Calculated properties

compound & space group & case & method & remark & result \\
\hline
monoclinic HfO2 & P21/c & W on Hf's site, net spin 2 μB at charge -2 and 1 μB at charge -3, in a metastable form at charge -3 & DD-r2SCAN & one charge is never the lowest (negative U); the same atoms are lower as another defect; such values missed their lab check & vertical photoionization energy (electron release from charge -3) 1.39 eV \\
GaN & - & indium–vacancy complex (In$_{\mathrm{Ga}}$–V$_{\mathrm{N}}$), total spin moment of 0 μB in the +1 charge state and 1 μB in the 0 charge state & r2SCAN + one-dimensional multiphonon theory with HSE06 coupling & one charge would lose its carrier to a band; other routes probably dominate; such values missed their lab check badly, and real capture can be far faster & direct multiphonon capture cross-section at 300 K (electron capture at charge +1) 1.2e-18 cm² \\
zinc-blende InP & F-43m & Ge on P's site, charge -1, atom: In with 1 Ge at 2.55 Å and 3 P at 2.58 Å, 2.5 Å from the defect & r2SCAN meta-GGA & - & Bader charge of In (ground state) 0.69 e; change in the Bader charge of In (from the perfect crystal) -0.15 e \\
the aqueous equilibrium [CaF(H2O)7]⁺ ⇌ [CaF(OH)(H2O)5] + H2O + H⁺ & - & - & PBE0-D3(BJ)/SMD//B3LYP-D4 with 12 explicit outer waters & the same calculation in ωB97M-V/SMD missed its lab check; the method's mean absolute error on like measurements is 2.2 log units & pKa at 25 °C 9.0 \\
4H-CSi & - & fluorine–vacancy complex (F$_{\mathrm{C}}$–V$_{\mathrm{Si}}$), 4H polytype, charge 0, spin 1/2, on the hexagonal site of C and the quasi-cubic site of Si, about C1 symmetry, nucleus: C with 3 Si at 1.78 to 1.80 Å, 3.34 Å from the atom with the most spin & r2SCAN on HSE06 geometries & in a test radical the isotropic part was over 25% off the all-electron value & isotropic ¹³C hyperfine coupling a 49.5 MHz; axial ¹³C hyperfine coupling b (A∥ = a + 2b) 16.9 MHz \\
gas-phase dissociative electron attachment e⁻ + Ru(C6H6)(chd) → Ru(C6H6)⁻ + chd & - & chd: 1,3-cyclohexadiene & PBE0-D3(BJ)//ωB97X-D3(BJ) & not checked against measurements & thermochemical threshold energy at 0 K 3.06 eV \\
bare (111)-oriented copper surface & - & surface Cu atom (bonded to 9 Cu, and to Cl of the adsorbate; level with the adsorbate-free surface's top heavy atom; one of 3 alike) beside reacted SiHCl3 (split into Cl2HSi (on Cu) and Cl (on Cu)), coverage 1.14 × 10¹⁴ cm⁻² & PBEsol ΔSCF on r2SCAN+rVV10 geometries & its lab check passed, but had no case like this; other products may be lower & core-level Cu 2p3/2 binding energy (from the Fermi level, calibrated to one measured line) 932.57 eV; core-level Cu 2p3/2 binding-energy shift (relative to the substrate's own line) -0.24 eV \\
an O vacancy near the interface of amorphous HfO2 on amorphous In2O3 & - & 6.5 Å into the amorphous In2O3 from interface 1, total charge +2, reaction: H in the O vacancy + H on a nearby anion → the vacancy + H2 & HSE06 hybrid DFT & one path at one site in one model; may include a change elsewhere in the stack; the products have a lower arrangement; not checked against measurements & reverse barrier 0.59 eV \\
beta-Ga2O3 & C2/m & interstitial Cr & DD-RSH-CAM & a lower state may be missing; a further charge may be stable; this method missed its lab check & lowest stable charge 0.00 e \\
AlCu & C2/m, no. 12 & ruthenium at the copper position (Ru$_{\mathrm{Cu}}$), Cu site, Wyckoff position 4i, nearest neighbor Al at 2.38 Å, β = 125° & RPBE + defect scattering theory & not checked against measurements & residual resistivity in the dilute limit (averaged over directions) 11.7 μΩ cm per at.% \\
CH$_{3}$N on Si-terminated Mo$_{3}$Si(110) & - & - & rev-vdW-DF2 & - & net Bader charge on the adsorbate -1.17 e; work function change on adsorption (one adsorbate per 1.35 nm²) -0.26 eV; highest harmonic wavenumber of the adsorbate 2973 cm-1 \\
aqueous conversion of [MoO2(C6H6O7)(OH)]⁻ (distorted octahedral, singlet, ligand bound by 1 alcohol O and 2 carboxyl O, protonated at carboxyl O ×2) to [MoO2(C6H6O7)(OH)(H2O)]⁻ (octahedral, singlet, ligand bound by 1 alcohol O and 1 carboxyl O, protonated at carboxyl O ×2) & - & balanced by liquid water; ligand, in any protonation state: citrate & LC-ωPBE-D3(BJ)/SMD//B3LYP-D4 with no outer waters & not checked against measurements & standard Gibbs energy change at 25 °C 10.7 kJ/mol \\